DFT results

compound	space group	case	functional	remark	result
non-crystalline InGaZnO$_{4}$ carrying 6.9 OH per nm² of surface	-	surface O atom (bonded to Ga, and to Si of the adsorbate; 0.1 Å above the adsorbate-free surface's top heavy atom) beside the adsorbed product of the step O-H* + SiH3(NiPr2) → O-SiH3* + HNiPr2, coverage = 0.86/nm2	r²SCAN ΔSCF on r²SCAN+rVV10 geometries	its lab check passed, but had no case like this; one small patch, and a learned potential made the glass; the surface is metastable, as it has a lower form; the product may have lower forms	O 1s core-level binding energy (CLBE, from the surface's pre-adsorption vacuum level, aligned to one measured peak) 536.08 eV; O 1s binding energy shift relative to the substrate peak 1.54 eV; initial-state O 1s chemical shift referenced to the substrate signal 0.25 eV; final-state contribution to the O 1s core-level shift relative to the substrate peak 1.29 eV
cubic tantalum carbide	-	DFT-r2SCAN optimised crystal structure	DFT-r2SCAN	-	average Fermi velocity 10.2 ×10⁵ m/s
In2O3 (Ia-3) with Ga on 3.12% of the In sites (9.5×10²⁰ cm⁻³)	-	periodic array of neutral dopants, site beside 6 O, at the undoped r2SCAN lattice, site symmetry -3, no spin-orbit coupling	TASK on r²SCAN geometries	not checked against measurements; another form is close in energy, and other methods may prefer it	VBM shift upon doping, with host-core alignment 0.015 eV; remaining spectral weight at the top of the valence band 97 %; Ga contribution to the valence band maximum 0.3 %; ΔE$_{C}$ on doping (host-core aligned) -0.016 eV; spectral weight P$_{Km}$(k) of the conduction band edge state 100 %; Ga character of the CBM 1.8 %
Mo(CO)6 adsorbed on Mo(110) precovered with 11.4 H per nm²	-	1.75 nm² cell	rev-vdW-DF2	-	net atoms-in-molecules (AIM) charge of the adsorbate -2.80 e; change in work function due to adsorption 0.29 eV; highest adsorbate normal-mode frequency (harmonic approximation) 2025 cm-1
rock salt AlN with Zn on 8.33% of the cation sites and Hf on 8.33% of the cation sites	-	stress-free, one quasi-random Al40Zn4Hf4N48 cell	DFT-PBEsol	the same calculation in r2SCAN+rVV10 missed its lab check	energy relative to the wurtzite phase 202.5 meV per formula unit
Cu	Fm-3m	He migration by the interstitial mechanism, path: the lowest for long-range travel	DFT-r2SCAN	the same calculation in PBEsol missed its lab check	lowest eigenvalue of the saddle-point elastic dipole tensor relative to the orientation-averaged ground state (positive for lattice expansion) -1.9 eV; intermediate principal component of the activation elastic dipole, saddle point minus orientation-averaged ground state (positive if it expands the crystal) 0.5 eV; maximum eigenvalue of the elastic dipole difference P$_{saddle}$ − ⟨P$_{gs}$⟩, with ⟨ ⟩ the average over orientations (positive = expansive) 0.5 eV
N$_{2}$/Ru(0001) with 1.9 EtCp nm⁻² preadsorbed	-	in-plane cell area 1.59 nm²	rev-vdW-DF2	this method missed its lab check on clean surfaces	E$_{ad}$ (negative = bound) -0.84 eV
phosphorus on Al sites in the NiAl(110) / Ta-terminated WC-type TaN(0001) coincidence interface	-	interfacial solute density of one atom per 1.51 nm², 13:20 surface cells in coincidence at 16.1°, TaN side strained by 1.5% and -0.6%	RPBE	the same calculation in r2SCAN missed its lab check; an idealized interface, with no sites tried inside the TaN; the conductor would break within itself first	change in ideal work of separation per segregant atom, Rice-Wang thermodynamic model, segregant on the TaN fracture surface (negative if embrittling) -0.01 eV
gaseous SiMe2Ph	-	name: dimethyl(phenyl)silicon	binary-encounter-Bethe (BEB) theory on Hartree-Fock orbitals with an ωB97M-V threshold	not checked against measurements	electron-impact ionization rate constant (Maxwellian EEDF, T$_{e}$ = 2 eV) 1.2e-15 m³/s; electron-impact ionization rate constant (Maxwellian EEDF, T$_{e}$ = 3 eV) 6.5e-15 m³/s; electron-impact ionization rate constant (Maxwellian EEDF, T$_{e}$ = 5 eV) 3.4e-14 m³/s; electron-impact ionization rate constant (Maxwellian EEDF, T$_{e}$ = 10 eV) 1.6e-13 m³/s
amorphous-phase ZrO$_{2}$	-	one Kr atom, at the migration bottleneck of one glass model, inside a ring with 5 Zr and 5 O members, centred 1.78 Å from the nearest atom before gas insertion, tightest contact 2.50 Å from guest Kr to host O	r²SCAN+rVV10	not checked against measurements; a learned potential made the glass; bonds of the glass change; a lower path may be missing	activation energy of permeability (peak of the lowest-barrier path across the glass, gas-phase reference) 6.51 eV; migration energy E$_{m}$ (deepest site to the peak of the lowest-barrier path across the glass) 4.57 eV; ΔE$_{ZPE}$ for the barrier to permeation 0.02 eV
gas-phase Cl-loss channel [Hf(GeH$_{3}$)Cl$_{3}$]⁺ → [Hf(GeH$_{3}$)Cl$_{2}$]⁺ + Cl	-	-	ωB97M-V//ωB97X-D3(BJ)	not checked against measurements	0 K dissociation energy 3.81 eV
HZO (HfZrO$_{4}$)	Pc	substitutional Ga on the Hf site, total magnetic moment 1 μB for q = -2 and 0 μB for q = -3	DFT-r2SCAN	one charge is never the lowest (negative U); the same atoms are lower as another defect; from an extrapolated curve; such barriers missed their lab check, and real ones can be far lower	E$_{b}$ (Marcus), electron capture, q = -2 0.27 eV
Ir(CH$_{2}$CHCH$_{2}$)(CO)$_{3}$ on H/Ir(211) at an H precoverage of 5.5 atoms/nm²	-	in-plane cell area 1.82 nm²	optB88-vdW//rev-vdW-DF2	the same calculation in rev-vdW-DF2 missed its lab check on clean surfaces; an adsorbed state may be short-lived; only a state on top of the layer, and a chemisorbed one may have been missed; it may split as it lands	E$_{ad}$ (negative = bound) -0.67 eV
bare, unpassivated (001) surface of the monoclinic polymorph of HfO$_{2}$	-	O atom (in C2H3O; bonded to C, and to Hf of the surface) of reacted acetic acid (split into C2H3O (on Hf and O) and OH (on Hf)), coverage = 0.95/nm2	r²SCAN on r²SCAN+rVV10 geometries	the surface is metastable, as it has a lower form; other products may be lower	atoms-in-molecules (AIM) charge on O in the ground state -1.27 e; Bader charge on O in the core-hole state, including the charge of the hole -0.74 e; Bader electrons gained by the adsorbate upon core-hole creation (overestimates the charge transfer) 0.32
gas-phase reaction BiH3 + NH3 → BiH2(NH2) + H2	-	-	ωB97M-V//PBE0-D3(BJ)	not checked against measurements; the barrier from the reactants' complex may be much higher	one-step activation enthalpy at 298 K relative to the separated reactants 176.9 kJ/mol; single-step activation free energy from separated reactants at 298 K and 1 bar 216 kJ/mol; single-step activation free energy from separated reactants at 500 K and 1 bar 242 kJ/mol; single-step activation free energy from separated reactants at 700 K and 1 bar 267 kJ/mol
perovskite polymorph of KTaO$_{3}$	-	(001) film at +3% biaxial strain, space group Amm2	HSE06 on r²SCAN+rVV10 geometries	not checked against measurements	computed bandgap 4.00 eV